Calculated properties

| formula | functional | activation barrier with respect to the separately adsorbed reactants [eV] |
|---|---|---|
| the reaction CH2CH(CH2)O* + O* → CH2CH(CH)O* + OH* on Rh(100) | RPBE//rev-vdW-DF2 | 1.10 |